dried a-SiO$_2$ with strained, exposed Si atoms and 1.4 free OH groups per nm², C atom (in C9H17N2Zr; bonded to 3 H and N; one of 4 alike) of reacted ZrCp(NMe2)3 (split into C9H17N2Zr (on O) and C2H6N (on Si)), adsorbed at an areal density of 0.69/nm² by HSE06 ΔSCF on r²SCAN+rVV10 geometries (remark: its lab check passed, but had no case like this; one small patch, and a learned potential made the glass; the surface is metastable, as it has a lower form; other products may be lower) => core-level C 1s binding energy (from the vacuum level of the adsorbate-free surface, calibrated to one measured line) 290.80 eV